DFT results

AlI6La in No. 2 was studied in DFT (r2SCAN), where its magnetization M equals 0.00 Bohr magnetons per atom.
Within DFT (r2SCAN), Sc5MgCu4 in P4/m is found to have a bulk modulus B_0 of 82 GPa.
orthorhombic MgN2Si in No. 33 was studied in DFT (r2SCAN), where its density ρ equals 3.16 g/cm³, its ΔE vs. competing phases equals -216 meV atom⁻¹ and its cohesive energy equals 5.36 eV atom⁻¹. As measured, MgN2Si (Pna21) has a density of 3.12 g/cm³ (X-ray density, X-ray powder diffraction).
Within hybrid DFT (HSE06), Li3Cu(SO4)2·2H2O in No. 1 is found to have a theoretical lowest direct bandgap of 4.78 eV.